Calculated properties

Q: What does DFT-r2SCAN give for Ba4CaSb3O12 (space group Im-3m)?
A: The colour CIELAB (L*) is 37, the colour CIELAB (a*) is -1, the colour CIELAB (b*) is -5 and the colour CIELAB (C*) is 5.

Task: estimate the DFT-r2SCAN result for Hf2FeCo3 (space group R-3m).
Answer: colour CIELAB (L*) 81, colour CIELAB (a*) 0.00, colour CIELAB (b*) 1 and colour CIELAB (C*) 1